First-principles data

* Pt2B, thin (010)-oriented layer, t ≈ 8 Å, outermost Pt atoms replaced with Au: DFT-r2SCAN density of states within about 0.2 eV of the Fermi level 0.305 states/eV per atom